First-principles data

r2SCAN + spin-orbit coupling run on BiInTa2O8 in P-1, electrons finished: highest power factor over relaxation time (300 K) = 12 ×10¹⁰ W/(m K² s), highest power factor over relaxation time (600 K) = 12 ×10¹⁰ W/(m K² s), highest power factor over relaxation time (900 K) = 12 ×10¹⁰ W/(m K² s)
DFT (r2SCAN) run on tetragonal La3YCu2O8 in No. 99 (remark: has imaginary modes; may be too low, without LO-TO splitting) finished: highest phonon frequency = 583 cm-1
r2SCAN+rVV10 and r2SCAN run on monoclinic Cd2Zn2Te3Se in No. 5 finished: elastic constant (C44) = 26.0 GPa, elastic constant (C55) = 16.7 GPa, elastic constant (C66) = 26.6 GPa, elastic constant (C15) = -7.9 GPa, elastic constant (C25) = 0.2 GPa, elastic constant (C35) = 6.8 GPa
DFT (r2SCAN) run on orthorhombic SrBiO2Cl in No. 63 finished: rms displacement along one axis at 0 K (Sr) = 0.043 Å, rms displacement along one axis at 0 K (Bi) = 0.032 Å, rms displacement along one axis at 0 K (O) = 0.058 Å, rms displacement along one axis at 0 K (Cl) = 0.068 Å